r2SCAN+rVV10 run on rutile-phase TiO2, (100) film strained 50% of the way to the lattice of MoO2, space group Pnnm (remark: not checked against measurements) finished: total-energy difference (strained minus stress-free cell) = 40.0 meV per formula unit, ⟨σ_∥⟩ (tension positive) = -4.5 GPa, in-plane epitaxial strain applied through basal lattice constant a (positive for tension) = 2.88 %, in-plane misfit strain from the c lattice constant (tensile positive) = -2.88 %
DFT (PBEsol) run on SrTiO3 crystallized in a perovskite lattice, (001) film at +3% biaxial strain, space group Ima2 (remark: not checked against measurements) finished: total-energy difference (strained minus stress-free cell) = 64.0 meV per formula unit, ⟨σ_∥⟩ (tension positive) = 5.4 GPa
r2SCAN+rVV10 run on Al/F co-substituted rutile TiO2 (1 Ti-site Al and 1 O-site F per 8 f.u.), fully strained (110) epilayer on IrO2, lowest-energy configuration sampled, SG Cm (remark: not checked against measurements) finished: total-energy difference (strained minus stress-free cell) = 150.1 meV per formula unit, ⟨σ_∥⟩ (tension positive) = 8.5 GPa, in-plane epitaxial strain applied through basal lattice constant a (positive for tension) = -2.12 %, in-plane misfit strain from the c lattice constant (tensile positive) = 7.39 %
DFT (PBEsol) run on anatase TiO2, (001) film at +0.5% biaxial strain, space group I41/amd (remark: not checked against measurements) finished: total-energy difference (strained minus stress-free cell) = 1.4 meV per formula unit, ⟨σ_∥⟩ (tension positive) = 1.4 GPa